Computed values

Ag₂Ca (Imma)
functional: mBEEF
N(E) within ~0.4 eV of EF: 0.392 states/eV per atom

La2Zn6Ge3 (P-62m), In substituting for Zn (7-fold site), 1 in 18
functional: r2SCAN+SOC
N(E) within ~0.4 eV of EF: 0.212 states/eV per atom

Ag₄BiSb (F4̄3m)
functional: r2SCAN+SOC
N(E) within ~0.4 eV of EF: 0.379 states/eV per atom

SnSi3 (Pm), Bi substituting for Sn (site 3 of 3), 1 in 6
functional: WC
N(E) within ~0.4 eV of EF: 0.202 states/eV per atom

AgY₄ (I4/m), point defect Au_Ag, on 1 of 5 sublattice sites
functional: DFT-PBEsol
N(E) within ~0.4 eV of EF: 1.280 states/eV per atom

Cu₃RhZr₄ (R3̄m), point defect V_Zr[0] (14-fold site), 32-atom simulation cell
functional: BEEF-vdW
N(E) within ~0.4 eV of EF: 0.888 states/eV per atom

Co₂HfP₂ (P3̄m1), point defect V_Hf[0], 30-atom simulation cell
functional: DFT (r2SCAN)
N(E) within ~0.4 eV of EF: 0.652 states/eV per atom

TiMo2Se6 (P3m1), neutral Se vacancy (site 3 of 6), 36-atom cell
functional: r2SCAN+rVV10
N(E) within ~0.4 eV of EF: 0.246 states/eV per atom

Zr2Si2TeSe (P4mm), S substituting for Se, 12.5% S
functional: hybrid DFT (HSE06)
N(E) within ~0.4 eV of EF: 0.133 states/eV per atom

La2Pt3Ga4Al (P-4m2), Ba substituting for La, 1 in 8
functional: r2SCAN+SOC
N(E) within ~0.4 eV of EF: 0.520 states/eV per atom

GaNiPdTi (F4̄3m), point defect Ni_Ti[0], 32-atom simulation cell
functional: DFT (r2SCAN)
N(E) within ~0.4 eV of EF: 0.750 states/eV per atom

IrPt₄Rh₅ (P4/mmm), point defect Au_Rh (site 1 of 3), x_Au = 20%
functional: TPSS
N(E) within ~0.4 eV of EF: 1.411 states/eV per atom

GaIr₃Y₂ (P6₃/mmc), point defect Si_Ga, on 1 of 6 sublattice sites
functional: DFT (r2SCAN)
N(E) within ~0.4 eV of EF: 0.539 states/eV per atom

Au₃Ba₂PdZn₄ (P4̄m2), point defect Ga_Au (4-fold site), on 1 of 12 sublattice sites
functional: r2SCAN+SOC
N(E) within ~0.4 eV of EF: 0.443 states/eV per atom

C₃Ti₂Zr (I4/mmm), point defect B_C (next to 2 Ti and 4 Zr), on 1 of 15 sublattice sites
functional: DFT (LDA)
N(E) within ~0.4 eV of EF: 0.178 states/eV per atom

Rh₉W₂Zn (P4/mmm), point defect Pd_Rh (site 4 of 4), x_Pd = 11.1%
functional: optB86b-vdW
N(E) within ~0.4 eV of EF: 0.788 states/eV per atom

AlCr₈Zr₃ (P3m1), point defect W_Zr (next to 12 Cr and 4 Zr), on 1 of 9 sublattice sites
functional: optB88-vdW
N(E) within ~0.4 eV of EF: 1.020 states/eV per atom

Cu11Ga3 (Pm), neutral Cu vacancy (site 3 of 6), 28-atom cell
functional: hybrid DFT (HSE06)
N(E) within ~0.4 eV of EF: 0.245 states/eV per atom

rock-salt NTi, point defect Sc_Ti, x_Sc = 12.5%
functional: DFT-PBEsol
N(E) within ~0.4 eV of EF: 0.397 states/eV per atom

fcc Pt, point defect Nb_Pt, x_Nb = 3.7%
functional: DFT (LDA)
N(E) within ~0.4 eV of EF: 1.302 states/eV per atom

C₂HfTa₃ (P3̄m1)
functional: hybrid DFT (HSE06)
N(E) within ~0.4 eV of EF: 0.340 states/eV per atom

Cu₂HfPd₅ (C2/m)
functional: DFT-PBEsol
N(E) within ~0.4 eV of EF: 0.270 states/eV per atom

LaOs₄Y (F4̄3m), point defect Sr_Y, on 1 of 4 sublattice sites
functional: TM
N(E) within ~0.4 eV of EF: 1.093 states/eV per atom

Mo₃N₄Zr₃ (R32)
functional: DFT-PBEsol
N(E) within ~0.4 eV of EF: 0.498 states/eV per atom

AlNbCN (P3m1)
functional: DFT (r2SCAN)
N(E) within ~0.4 eV of EF: 0.156 states/eV per atom

Al₂NbW₁₂ (I4/m)
functional: hybrid DFT (HSE06)
N(E) within ~0.4 eV of EF: 0.356 states/eV per atom
mixing energy relative to AlW₄ and NbW₄ in the I4/m structure: 16.00 meV per atom

Co₂CuHf₃ (P4/mmm), point defect Pd_Cu, on 1 of 4 sublattice sites
functional: r2SCAN+rVV10
N(E) within ~0.4 eV of EF: 0.612 states/eV per atom
DOS spin polarization near EF: 26.59 %
cell spin magnetic moment: 7.115 μ_B
largest local magnetic moment (spin contribution): 1.505 μ_B

Al₃As₂GaN₂ (Pm), point defect Al_Ga[0], 32-atom simulation cell
functional: r2SCAN+SOC
N(E) within ~0.4 eV of EF: 0.027 states/eV per atom

LaNiO₄Sr (Cmcm), point defect Ti_La, on 1 of 4 sublattice sites
functional: hybrid DFT (HSE06)
N(E) within ~0.4 eV of EF: 0.000 states/eV per atom
cell spin magnetic moment: 5 μ_B
largest local magnetic moment (spin contribution): 1.674 μ_B

La₂Mn₃P₄Rh (P4̄m2), point defect V_P[0] (next to 4 Mn), 30-atom simulation cell
functional: DFT-PBEsol
remark: doubtful
N(E) within ~0.4 eV of EF: 0.722 states/eV per atom
DOS spin polarization near EF: -6.35 %
cell spin magnetic moment: 5.443 μ_B
largest local magnetic moment (spin contribution): 1.762 μ_B

Pt₃RuSi₄Zr₂ (P4̄m2), point defect Ta_Zr, on 1 of 8 sublattice sites
functional: DFT (r2SCAN)
N(E) within ~0.4 eV of EF: 0.282 states/eV per atom

Ba₂LiO₆Pt (Fm3̄m), point defect Co_Pt, on 1 of 4 sublattice sites
functional: DFT-PBEsol
N(E) within ~0.4 eV of EF: 0.735 states/eV per atom
DOS spin polarization near EF: -18.17 %
cell spin magnetic moment: 2.599 μ_B
largest local magnetic moment (spin contribution): 1.544 μ_B